First-principles data

At the DFT (r2SCAN) level, Co₂AlSi₂ (P3̄m1) shows a formation energy per atom of -0.45 eV/atom.

At the r2SCAN+rVV10 level, CaTi₂O₅ (Pmmn) shows a formation energy per atom of -3.43 eV/atom.

According to DFT (r2SCAN), Pr₂BiN (P4/nmm) has a formation energy per atom of -1.36 eV/atom.

According to r2SCAN+rVV10, Mg₂ZnS₃ (Cmc2₁) has a formation energy per atom of -1.41 eV/atom.

Experimentally, CaAl4O7 (C2/c) has a formation enthalpy of -3994 kJ/mol (298 K). At the hybrid DFT (HSE06) level, CaAl4O7 (C2/c) shows a formation energy per atom of -3.17 eV/atom.

At the r2SCAN+rVV10 level, BaLa2PdO5 (P4/mbm) shows a formation energy per atom of -2.96 eV/atom.

According to DFT (r2SCAN), NaCaBi (P-62m) has a formation energy per atom of -0.84 eV/atom.

At the DFT (r2SCAN) level, CaLaN₄ (C2) shows a formation energy per atom of -0.82 eV/atom.

At the DFT (r2SCAN) level, NdGaO3 (Pnma) shows a formation energy per atom of -2.93 eV/atom.

At the hybrid DFT (HSE06) level, SnAsN₃ (P2₁) shows a formation energy per atom of 0.54 eV/atom.

According to r2SCAN+rVV10, Sc₉Mg₃O₂ (P3̄m1) has a formation energy per atom of -0.93 eV/atom.

At the r2SCAN+rVV10 level, Cs₂Cu₂ZrS₄ (C222) shows a formation energy per atom of -1.27 eV/atom.

At the DFT (r2SCAN) level, Mn2Co (Cmcm) shows a formation energy per atom of -0.09 eV/atom.

At the hybrid DFT (HSE06) level, Hg2ZnTe3 (Imm2) shows a formation energy per atom of -0.39 eV/atom.

According to DFT (r2SCAN), NbNi₂B₂ (I4/mmm) has a formation energy per atom of -0.55 eV/atom.

Measurements on Al(NO3)3(H2O)6 (phase not stated) find a formation enthalpy of -680.89 kcal/mol (298 K). According to hybrid DFT (HSE06), Al(NO3)3·6H2O (C2/c) has a formation energy per atom of -0.97 eV/atom.